According to r²SCAN on HSE06 geometries, B replacing Mg complexed with Li replacing Mg in periclase (MgO) (charge +1, spin 1/2, about Cs symmetry, nucleus: Mg with 6 O at 2.00 to 2.20 Å, 2.2 Å from the atom with the most spin) (remark: HSE06, which gave the structure, may spread the hole too far; the isotropic part lacks core polarization) has a ²⁵Mg isotropic hyperfine coupling constant of 4.46 MHz and an anisotropic ²⁵Mg hyperfine coupling constant b (A∥ = a + 2b) of -0.57 MHz. According to DD-PBE0 on HSE06 geometries, Cl replacing O complexed with Mg replacing Al in sapphire (Al2O3) (charge +1, spin 1/2, about C1 symmetry, nucleus: Mg with 4 O at 1.86 to 2.22 Å and 1 Cl at 2.32 Å, part of the defect, 2.62 Å from the atom with the most spin) (remark: this charge is never the stable one; the isotropic part lacks core polarization) has a ²⁵Mg isotropic hyperfine coupling constant of 1.19 MHz and an anisotropic ²⁵Mg hyperfine coupling constant b (A∥ = a + 2b) of -0.21 MHz. According to r²SCAN on HSE06 geometries, Mg replacing Si complexed with Sc replacing Si in 4H-SiC (#186) (4H polytype, charge +1, spin 2, on the hexagonal site of Si and the quasi-cubic site of Si, about Cs symmetry, nucleus: Mg with 4 C at 2.09 to 2.15 Å, part of the defect, 5.08 Å from the atom with the most spin) (remark: the ground state is unsure; the isotropic part lacks core polarization) has a ²⁵Mg isotropic hyperfine coupling constant of 4.21 MHz and an anisotropic ²⁵Mg hyperfine coupling constant b (A∥ = a + 2b) of 0.29 MHz.